Mg₂Au₂Ga (P4/mbm) | LDA | ΔHf -0.44 eV atom⁻¹
HfZrPtTe6 (Cm) | SCAN+rVV10 (remark: doubtful: it includes the strain energy of another functional's geometry) | ΔHf -0.73 eV atom⁻¹